Simulation summary

1. Cl-dosed clean Cu(111), 9.1 Cl atoms/nm², one impact of a neutral 25 eV Ar atom, perpendicular impact 0.1 Å from the middle of the biggest gap between the top atoms, trajectory 0.09 Å from Cu 0.5 Å under the top and 1.39 Å from Cu 2.5 Å under the top, substrate T = 0 K: r2SCAN molecular dynamics (remark: the total energy wasn't well conserved; the adsorbed layer starts crowded, so much of this may come from its strain's release; one trajectory, not a mean) final kinetic energy of the remaining atoms after 539 fs 4.32 eV, final ΔE_pot (t = 539 fs) 4.81 eV, energy dissipated by the damping representing the surrounding solid by the end of the 539 fs run 12.97 eV
2. oxygen interstitial (O_i) in the vicinity of the bixbyite In₂O₃(001)–amorphous Al₂O₃ interface, 2.7 Å into the amorphous Al2O3 from interface 2, bonded to 1 Al + 1 In + 1 O at charge +2, bonded to 3 Al at charge -2: HSE (remark: one site in one model; its depth differs with its charge) M_tot (spin) for charge state +1 1 μ_B, shortest bond distance from the O atom, to a neighboring O, charge state +1 1.451 Å, intrinsic atomic orbital charge, O atom, q = +1 -0.44 e, largest atomic Hirshfeld spin population, on O, charge state +1 0.75 μ_B
3. a 2-atom W cluster on Si(100)-(2×1), with one Cl on each dimer atom, lowest form found, including any reaction with the surface: GGA-PBEsol (remark: the same calculation in r2SCAN+rVV10 missed its lab check; it reacts with the surface, and a lower structure may well be missing) energy per atom above the bulk-metal reference 2.34 eV, cluster binding energy per atom with respect to atoms in vacuum (> 0 if bound) 6.81 eV
4. Hf-O bond cleavage in the Hf(OH)₃-OTi(OH)₃ cluster model of doped or mixed HfO₂ by H₃PO₄ in aqueous solution, 3 additional explicit waters, etchant concentration 1 mol/L, via initial coordination of the entering group to the metal: r2SCAN-D4/SMD//B3LYP-D4 (remark: this method missed its lab check; includes the metal's uptake of water; the metal may hold too few waters; forms with a further bridge, which can be much lower, were left out) G_rel of the product complex (25 °C, reference: infinitely separated reactants) -82.2 kJ/mol